## CuAu-ordered GaAlAs2 (space group P-4m2), Pt on Al's site, an ordered alloy
r2SCAN meta-GGA results
remark: this charge state isn't settled
Bader charge of the Pt atom in charge state +1: -0.32 e
Bader charge of the Pt atom in charge state 0: -0.35 e
Bader charge of the Pt atom in charge state -1: -0.38 e